Te4WZr (Pc, #7) by DFT-r2SCAN => formation energy -0.22 eV atom⁻¹
As2Cl2SbTa (P3m1, #156) by PET-OMat-S (machine-learned potential) (remark: doubtful: it includes the strain energy of another functional's geometry) => formation energy -0.27 eV atom⁻¹
Br12Cs4GePb3 (Im-3m, #229) by DFT (LDA) (remark: doubtful: it includes the strain energy of another functional's geometry) => formation energy -1.47 eV atom⁻¹
N3Ta2V (P-6m2, #187) by DFT (LDA) => formation energy -1.54 eV atom⁻¹
ordered Al0.25In0.75N (Pmm2, #25) by PBE+D3(BJ) => formation energy 0.07 eV atom⁻¹
MoSi2Zr (R-3m, #166) by PET-MAD-S 1.6 (machine-learned potential) => formation energy -0.28 eV atom⁻¹
Sn6O (P-31m) by DFT-PBEsol => formation energy -0.18 eV atom⁻¹
Ca2PbSnF8 (P4mm) by PBE+D3 (remark: doubtful: it includes the strain energy of another functional's geometry) => formation energy -3.00 eV atom⁻¹
Co3Cu2 (P-3m1, #164) by SevenNet-0 (machine-learned potential) => formation energy 0.47 eV atom⁻¹
BaO3Sn (R-3c, #167) by SevenNet-l3i5 (machine-learned potential) => formation energy -2.18 eV atom⁻¹
CoNi3Si8 (Imma, #74) by rev-vdW-DF2 (remark: doubtful: it includes the strain energy of another functional's geometry) => formation energy -0.38 eV atom⁻¹
CoNiPtRu (Pmmm, #47) by MS2 (remark: doubtful: it includes the strain energy of another functional's geometry) => formation energy 0.02 eV atom⁻¹